LAK on r2SCAN geometries predicts that an O atom (bonded to 3 In; 2.64 Å from the defect) at interstitial H (charge +1; as a hydroxyl; nearest metals In at 2.5 Å, In at 2.5 Å, In at 2.8 Å, In at 3.0 Å and In at 3.3 Å) in amorphous oxide with a metal composition of In:Ga:Zn = 4:1:1 (remark: such values missed their lab check; a learned potential made the glass) has a quadrupole coupling C_Q of ¹⁷O of 3.86 MHz.
r2SCAN gives an O atom (of a hydroxyl; neighbours Zn at 2.03 Å (which has 4 O), Zn at 2.12 Å (5 O), In at 2.37 Å (5 O); H at 0.968 Å; 0.97 Å from the defect) at interstitial H (charge -1; as a hydroxyl; nearest metals Zn at 2.5 Å, Zn at 2.6 Å, In at 2.8 Å, Ga at 2.9 Å and Zn at 3.1 Å) in InGaZnO4 (amorphous, low density, 5.24 g/cm³) (remark: such values missed their lab check; a learned potential made the glass; the structure isn't a minimum in HSE06; metals trap two of the electrons, and in HSE06 such forms are almost never as stable as charge +1) a quadrupole coupling C_Q of ¹⁷O of -6.33 MHz and a field-gradient asymmetry η of 0.68.
HSE06 on r2SCAN geometries gives an O atom (bonded to 3 In and 1 Zn; 3.60 Å from the defect) at an O vacancy holding one H (charge +1; as H on metal; the missing O was bonded to 3 In and 1 Zn; nearest metals In at 2.0 Å, In at 2.3 Å, Zn at 2.6 Å, In at 2.7 Å and In at 3.6 Å) in amorphous In-Zn oxide (In:Zn = 1:3) (remark: such values missed their lab check; a learned potential made the glass) a quadrupole coupling C_Q of ¹⁷O of -1.93 MHz.
r2SCAN gives an O atom (bonded to 1 Ga and 3 Zn; 3.20 Å from the defect) at interstitial H (charge +1; as a hydroxyl; nearest metals Ga at 2.5 Å, Zn at 2.6 Å, Zn at 2.7 Å, Ga at 2.8 Å and Zn at 3.0 Å) in non-crystalline Ga-Zn oxide of metal composition Ga:Zn = 1:2 (remark: such values missed their lab check; a learned potential made the glass; includes a lasting rearrangement of the glass) a quadrupole coupling C_Q of ¹⁷O of -2.61 MHz and a field-gradient asymmetry η of 0.68.
r2SCAN gives an O atom (bonded to 1 In and 3 Zn; 3.07 Å from the defect) at an O vacancy (charge 0; the missing O was bonded to 4 Zn; nearest metals Zn at 1.6 Å, Zn at 1.9 Å, Zn at 1.9 Å, Zn at 3.0 Å and In at 3.6 Å) in amorphous In-Ga-Zn oxide (In:Ga:Zn = 1:1:4) (remark: such values missed their lab check; a learned potential made the glass) a quadrupole coupling C_Q of ¹⁷O of -1.65 MHz and a field-gradient asymmetry η of 0.62.
r2SCAN predicts that an O atom (bonded to 4 Zn; 3.05 Å from the defect) at an O vacancy (charge 0; the missing O was bonded to 4 Zn; nearest metals Zn at 1.6 Å, Zn at 1.8 Å, Zn at 1.8 Å, Zn at 2.2 Å and Zn at 2.7 Å) in non-crystalline In-Zn oxide of metal composition In:Zn = 1:5 (remark: such values missed their lab check; a learned potential made the glass; it may ionize in a larger cell; the sign means little, as η is near 1) has a quadrupole coupling C_Q of ¹⁷O of 2.50 MHz and a field-gradient asymmetry η of 0.94.
HSE06 on r2SCAN geometries predicts that an O atom (bonded to 2 In and 2 Zn; 3.55 Å from the defect) at an O vacancy with one H 2.1 Å away (charge -1; as H on metal; the missing O was bonded to 3 In and 1 Zn; the metals nearest to the vacant site are Zn at 1.7 Å, In at 1.7 Å, In at 2.1 Å, In at 2.6 Å and Zn at 3.6 Å) in amorphous oxide with a metal composition of In:Ga:Zn = 2:1:2 (remark: such values missed their lab check; a learned potential made the glass; it may ionize in a larger cell; metals trap two of the electrons, and in HSE06 such forms are almost never as stable as charge +1) has a quadrupole coupling C_Q of ¹⁷O of 1.54 MHz.
r2SCAN gives an O atom (bonded to 2 In and 2 Zn; 3.75 Å from the defect) at interstitial H (charge -1; as H on metal; nearest metals Ga at 1.6 Å, Zn at 1.8 Å, Ga at 2.9 Å, Ga at 3.2 Å and In at 3.4 Å) in amorphous In-Ga-Zn oxide (In:Ga:Zn = 3:2:1) (remark: such values missed their lab check; a learned potential made the glass; usually not the lowest form at this charge) a quadrupole coupling C_Q of ¹⁷O of -2.27 MHz and a field-gradient asymmetry η of 0.21.
r2SCAN gives an O atom (neighbours Ga at 1.88 Å (which has 4 O), Zn at 1.97 Å (4 O), Zn at 2.01 Å (3 O), Zn at 2.03 Å (4 O); 3.19 Å from the defect) at an O vacancy (charge +2; the missing O was bonded to 2 Ga and 1 Zn; nearest metals Zn at 2.3 Å, Ga at 2.9 Å, Ga at 2.9 Å, Zn at 3.0 Å and Zn at 3.2 Å) in non-crystalline Ga-Zn oxide of metal composition Ga:Zn = 1:5 (remark: such values missed their lab check; a learned potential made the glass; includes a lasting rearrangement of the glass) a quadrupole coupling C_Q of ¹⁷O of 1.49 MHz and a field-gradient asymmetry η of 0.44.
HSE06 on r2SCAN geometries gives an O atom (bonded to 2 Ga and 3 Zn at 1.93 to 2.30 Å) in non-crystalline Ga-Zn oxide of metal composition Ga:Zn = 2:1 (quenched structure 8, no defects) (remark: such values missed their lab check; a learned potential made the glass) a quadrupole coupling C_Q of ¹⁷O of 1.90 MHz.
HSE06 on r2SCAN geometries gives an O atom (bonded to 2 In, 1 Ga and 1 Zn at 1.84 to 2.39 Å) in amorphous oxide with a metal composition of In:Ga:Zn = 2:1:3 (quenched structure 7, no defects) (remark: such values missed their lab check; a learned potential made the glass) a quadrupole coupling C_Q of ¹⁷O of -3.98 MHz.
r2SCAN gives an O atom (bonded to 2 In and 2 Zn; 3.89 Å from the defect) at interstitial H (charge -1; as a hydroxyl; nearest metals Zn at 2.4 Å, Zn at 2.5 Å, Zn at 2.5 Å, Zn at 2.5 Å and In at 3.1 Å) in non-crystalline In-Zn oxide of metal composition In:Zn = 1:2 (remark: such values missed their lab check; a learned potential made the glass; it may ionize in a larger cell; metals trap two of the electrons, and in HSE06 such forms are almost never as stable as charge +1; includes a lasting rearrangement of the glass) a quadrupole coupling C_Q of ¹⁷O of 3.91 MHz and a field-gradient asymmetry η of 0.80.
HSE06 on r2SCAN geometries predicts that an O atom (bonded to 2 Ga and 2 Zn; 3.00 Å from the defect) at an O vacancy with one H 2.0 Å away (charge -1; as H on metal; the missing O was bonded to 1 In and 2 Ga; the metals nearest to the vacant site are In at 1.5 Å, Ga at 2.0 Å, Ga at 2.6 Å, Zn at 3.3 Å and Ga at 3.4 Å) in amorphous oxide with a metal composition of In:Ga:Zn = 2:3:1 (remark: such values missed their lab check; a learned potential made the glass; it may ionize in a larger cell; metals trap two of the electrons, and in HSE06 such forms are almost never as stable as charge +1) has a quadrupole coupling C_Q of ¹⁷O of -2.77 MHz.
HSE06 on r2SCAN geometries gives an O atom (bonded to 1 Ga and 2 Zn; 2.90 Å from the defect) at interstitial H (charge +1; as a hydroxyl; nearest metals Zn at 2.3 Å, Ga at 2.5 Å, Ga at 2.6 Å, Zn at 2.7 Å and Ga at 3.1 Å) in amorphous In-Ga-Zn oxide (In:Ga:Zn = 1:3:6) (remark: such values missed their lab check; a learned potential made the glass) a quadrupole coupling C_Q of ¹⁷O of 4.77 MHz.
LAK on r2SCAN geometries predicts that an O atom (bonded to 3 Ga; 2.82 Å from the defect) at an O vacancy (charge +2; the missing O was bonded to 1 In and 2 Ga; nearest metals In at 1.9 Å, Ga at 2.0 Å, Ga at 2.6 Å, Ga at 2.7 Å and In at 3.3 Å) in non-crystalline In-Ga oxide of metal composition In:Ga = 1:5 (remark: such values missed their lab check; a learned potential made the glass; includes a lasting rearrangement of the glass) has a quadrupole coupling C_Q of ¹⁷O of 5.09 MHz.
r2SCAN gives an O atom (bonded to 2 Ga and 1 Zn; 3.76 Å from the defect) at interstitial H (charge -1; as a hydroxyl; nearest metals Ga at 2.4 Å, Ga at 2.6 Å, Zn at 2.6 Å, Ga at 2.7 Å and Zn at 2.9 Å) in amorphous Ga-Zn oxide (Ga:Zn = 5:1) (remark: such values missed their lab check; a learned potential made the glass; metals trap two of the electrons; includes a lasting rearrangement of the glass) a quadrupole coupling C_Q of ¹⁷O of 4.90 MHz and a field-gradient asymmetry η of 0.55.
r2SCAN gives an O atom (bonded to 1 In and 2 Ga at 1.77 to 2.08 Å) in non-crystalline In-Ga oxide of metal composition In:Ga = 1:2 (quenched structure 5, no defects) (remark: such values missed their lab check; a learned potential made the glass) a quadrupole coupling C_Q of ¹⁷O of 4.34 MHz and a field-gradient asymmetry η of 0.42.
LAK on r2SCAN geometries gives an O atom (bonded to 2 In and 2 Ga; 2.65 Å from the defect) at an O vacancy with one H 3.1 Å away (charge -1; as H on metal; the missing O was bonded to 3 Ga; the metals nearest to the vacant site are Ga at 1.6 Å, Ga at 2.3 Å, Ga at 2.6 Å, Ga at 3.0 Å and Zn at 3.2 Å) in amorphous oxide with a metal composition of In:Ga:Zn = 1:4:1 (remark: such values missed their lab check; a learned potential made the glass; it may ionize in a larger cell; metals trap two of the electrons, and in HSE06 such forms are almost never as stable as charge +1; includes a lasting rearrangement of the glass) a quadrupole coupling C_Q of ¹⁷O of 2.33 MHz.
LAK on r2SCAN geometries predicts that an O atom (bonded to 4 In; 3.20 Å from the defect) at an O vacancy (charge 0; the missing O was bonded to 4 In; nearest metals In at 1.8 Å, In at 2.1 Å, In at 2.4 Å, In at 2.6 Å and In at 3.8 Å) in amorphous oxide with a metal composition of In:Ga:Zn = 3:1:1 (remark: such values missed their lab check; a learned potential made the glass) has a quadrupole coupling C_Q of ¹⁷O of 2.60 MHz.
HSE06 on r2SCAN geometries predicts that an O atom (bonded to 1 In, 1 Ga and 2 Zn at 1.83 to 2.16 Å) in amorphous In-Ga-Zn oxide (In:Ga:Zn = 1:3:2) (defect-free, quenched sample 6) (remark: such values missed their lab check; a learned potential made the glass) has a quadrupole coupling C_Q of ¹⁷O of -2.54 MHz.
LAK on r2SCAN geometries gives an O atom (bonded to 3 In and 1 Zn; 2.47 Å from the defect) at an O vacancy holding one H (charge +1; as H on metal; the missing O was bonded to 3 In; nearest metals In at 2.0 Å, In at 2.0 Å, In at 2.2 Å, Zn at 3.3 Å and In at 3.6 Å) in non-crystalline In-Zn oxide of metal composition In:Zn = 5:1 (remark: such values missed their lab check; a learned potential made the glass) a quadrupole coupling C_Q of ¹⁷O of -2.48 MHz.
r2SCAN gives an O atom (bonded to 4 In at 2.10 to 2.49 Å) (the higher in coupling of 2 such) in a-In2O3 (quenched structure 6, no defects) (remark: such values missed their lab check; a learned potential made the glass) a quadrupole coupling C_Q of ¹⁷O of 3.41 MHz and a field-gradient asymmetry η of 0.24.
r2SCAN gives an O atom (bonded to 2 Ga and 1 Zn; 3.47 Å from the defect) at interstitial H (charge -1; as H on metal; nearest metals Zn at 1.7 Å, Zn at 1.7 Å, Ga at 3.1 Å, Ga at 3.2 Å and Ga at 3.4 Å) in non-crystalline Ga-Zn oxide of metal composition Ga:Zn = 1:1 (remark: such values missed their lab check; a learned potential made the glass; usually not the lowest form at this charge) a quadrupole coupling C_Q of ¹⁷O of 4.16 MHz and a field-gradient asymmetry η of 0.26.
LAK on r2SCAN geometries predicts that an O atom (bonded to 2 In and 1 Ga; 2.65 Å from the defect) at an O vacancy holding one H (charge +1; as H on metal; the missing O was bonded to 2 In and 2 Ga; nearest metals Ga at 1.6 Å, In at 2.2 Å, In at 2.3 Å, Ga at 2.6 Å and Ga at 3.6 Å) in non-crystalline In-Ga oxide of metal composition In:Ga = 1:1 (remark: such values missed their lab check; a learned potential made the glass) has a quadrupole coupling C_Q of ¹⁷O of 3.51 MHz.